MgCdTeS (space group P3m1) by r²SCAN+rVV10 => net magnetic moment 0.0 μB per atom
Gd4C2Cl5 (space group Immm) by DFT (r2SCAN) => net magnetic moment 0.0 μB per atom
Sc4TeS2 (space group R-3m) by DFT (r2SCAN) (remark: the magnetic order is undecided) => net magnetic moment 0.0 μB per atom
Si24PoSe47 (space group P1) by rev-vdW-DF2 => net magnetic moment 0.0 μB per atom
gold tin selenide AuSn3Se2 (space group P4/nmm) by DFT (r2SCAN) => net magnetic moment 0.0 μB per atom
BaGe2O5 (space group Cmce) by DFT (r2SCAN) => net magnetic moment 0.0 μB per atom
zirconium palladium arsenide Zr16PdAs15 (space group Im-3m) by DFT (r2SCAN) => net magnetic moment 0.0 μB per atom
Sr2VN3 (space group C2/c) by DFT (r2SCAN) => net magnetic moment 0.0 μB per atom